Computed values

Zr–Lu pair (neutral atoms, isolated), lowest state found, φ defined by V(r) = (Z_1Z_2e²/4πε_0r)φ(r) | scalar-relativistic r2SCAN (remark: not checked against measurements; r2SCAN's free Zr atom has a configuration that isn't the lowest in CCSD(T)) | screening function at r = 1.8 Å 0.000187 | screening function at r = 2 Å 3.41e-05 | screening function at r = 2.2 Å -4.09e-05 | screening function at r = 2.4 Å -9.15e-05
Ga–Au pair (neutral atoms, isolated), lowest state found, φ defined by V(r) = (Z_1Z_2e²/4πε_0r)φ(r) | scalar-relativistic r2SCAN (remark: not checked against measurements) | screening function at r = 0.8 Å 0.0115 | screening function at r = 0.9 Å 0.00792 | screening function at r = 1 Å 0.00553 | screening function at r = 1.1 Å 0.00385 | screening function at r = 1.2 Å 0.00263 | screening function at r = 1.3 Å 0.00176
Mg–S pair (neutral atoms, isolated), lowest state found, φ defined by V(r) = (Z_1Z_2e²/4πε_0r)φ(r) | scalar-relativistic r2SCAN (remark: not checked against measurements) | screening function at r = 0.9 Å 0.0237 | screening function at r = 1 Å 0.0178 | screening function at r = 1.1 Å 0.0136 | screening function at r = 1.2 Å 0.0102 | screening function at r = 1.3 Å 0.00739 | screening function at r = 1.4 Å 0.00498
an isolated pair of neutral Ca and Ga atoms, lowest electronic state found, the interaction energy over the bare nuclei's repulsion | scalar-relativistic r2SCAN (remark: not checked against measurements) | screening function at r = 0.2 Å 0.256 | screening function at r = 0.25 Å 0.195 | screening function at r = 0.3 Å 0.151 | screening function at r = 0.35 Å 0.120 | screening function at r = 0.4 Å 0.0979 | screening function at r = 0.45 Å 0.0806
Se–Ir pair (neutral atoms, isolated), lowest state found, φ defined by V(r) = (Z_1Z_2e²/4πε_0r)φ(r) | scalar-relativistic r2SCAN (remark: not checked against measurements; lacks spin-orbit coupling, which matters here) | screening function at r = 1.8 Å -4.38e-05 | screening function at r = 2 Å -0.000199
isolated system of two neutral molybdenum atoms, lowest state found, φ defined by V(r) = (Z_1Z_2e²/4πε_0r)φ(r) | scalar-relativistic r2SCAN (remark: not checked against measurements) | screening function at r = 0.7 Å 0.0237 | screening function at r = 0.8 Å 0.0162 | screening function at r = 0.9 Å 0.0107 | screening function at r = 1 Å 0.00701 | screening function at r = 1.1 Å 0.00453 | screening function at r = 1.2 Å 0.00286
C–Ne pair (neutral atoms, isolated), lowest state found, φ defined by V(r) = (Z_1Z_2e²/4πε_0r)φ(r) | scalar-relativistic r2SCAN (remark: not checked against measurements) | screening function at r = 0.7 Å 0.0434 | screening function at r = 0.8 Å 0.0284 | screening function at r = 0.9 Å 0.0190 | screening function at r = 1 Å 0.0130 | screening function at r = 1.1 Å 0.00919 | screening function at r = 1.2 Å 0.00666
Xe–Tl pair (neutral atoms, isolated), lowest state found, φ defined by V(r) = (Z_1Z_2e²/4πε_0r)φ(r) | scalar-relativistic r2SCAN (remark: not checked against measurements; lacks spin-orbit coupling, which matters here) | screening function at r = 2 Å 0.000305 | screening function at r = 2.2 Å 0.000174 | screening function at r = 2.4 Å 9.74e-05 | screening function at r = 2.6 Å 5.21e-05 | screening function at r = 2.8 Å 2.57e-05 | screening function at r = 3 Å 1.09e-05
Zr–I pair (neutral atoms, isolated), lowest state found, φ defined by V(r) = (Z_1Z_2e²/4πε_0r)φ(r) | scalar-relativistic r2SCAN (remark: not checked against measurements; r2SCAN's free Zr atom has a configuration that isn't the lowest in CCSD(T)) | screening function at r = 1.8 Å 0.000611 | screening function at r = 2 Å 0.000161 | screening function at r = 2.2 Å -9.25e-05 | screening function at r = 2.4 Å -0.000230
K–Ni pair (neutral atoms, isolated), lowest state found, φ defined by V(r) = (Z_1Z_2e²/4πε_0r)φ(r) | scalar-relativistic r2SCAN (remark: not checked against measurements) | screening function at r = 0.5 Å 0.0661 | screening function at r = 0.6 Å 0.0422 | screening function at r = 0.7 Å 0.0268 | screening function at r = 0.8 Å 0.0176 | screening function at r = 0.9 Å 0.0120 | screening function at r = 1 Å 0.00825
Cr–Pd pair (neutral atoms, isolated), lowest state found, φ defined by V(r) = (Z_1Z_2e²/4πε_0r)φ(r) | scalar-relativistic r2SCAN (remark: not checked against measurements) | screening function at r = 0.25 Å 0.177 | screening function at r = 0.3 Å 0.137 | screening function at r = 0.35 Å 0.107 | screening function at r = 0.4 Å 0.0856 | screening function at r = 0.45 Å 0.0691 | screening function at r = 0.5 Å 0.0565
Mg–Si pair (neutral atoms, isolated), lowest state found, φ defined by V(r) = (Z_1Z_2e²/4πε_0r)φ(r) | scalar-relativistic r2SCAN (remark: not checked against measurements) | screening function at r = 1.4 Å 0.00725 | screening function at r = 1.5 Å 0.00564 | screening function at r = 1.6 Å 0.00410 | screening function at r = 1.8 Å 0.00167 | screening function at r = 2 Å 8.77e-05 | screening function at r = 2.2 Å -0.000821
Ni–Hf pair (neutral atoms, isolated), lowest state found, φ defined by V(r) = (Z_1Z_2e²/4πε_0r)φ(r) | scalar-relativistic r2SCAN (remark: not checked against measurements; lacks spin-orbit coupling, which matters here) | screening function at r = 1 Å 0.00443 | screening function at r = 1.1 Å 0.00287 | screening function at r = 1.2 Å 0.00182 | screening function at r = 1.3 Å 0.00112 | screening function at r = 1.4 Å 0.000654 | screening function at r = 1.5 Å 0.000340
Lu–W pair (neutral atoms, isolated), lowest state found, φ defined by V(r) = (Z_1Z_2e²/4πε_0r)φ(r) | scalar-relativistic r2SCAN (remark: not checked against measurements) | screening function at r = 0.4 Å 0.0528 | screening function at r = 0.45 Å 0.0414 | screening function at r = 0.5 Å 0.0324 | screening function at r = 0.6 Å 0.0198 | screening function at r = 0.7 Å 0.0123 | screening function at r = 0.8 Å 0.00793
Br–Pb pair (neutral atoms, isolated), lowest state found, φ defined by V(r) = (Z_1Z_2e²/4πε_0r)φ(r) | scalar-relativistic r2SCAN (remark: not checked against measurements; lacks spin-orbit coupling, which matters here) | screening function at r = 1.1 Å 0.00434 | screening function at r = 1.2 Å 0.00310 | screening function at r = 1.3 Å 0.00222 | screening function at r = 1.4 Å 0.00158 | screening function at r = 1.5 Å 0.00111 | screening function at r = 1.6 Å 0.000759
Ti–Cd pair (neutral atoms, isolated), lowest state found, φ defined by V(r) = (Z_1Z_2e²/4πε_0r)φ(r) | scalar-relativistic r2SCAN (remark: not checked against measurements; the basis may hold a barely bound electron too tightly) | screening function at r = 0.25 Å 0.178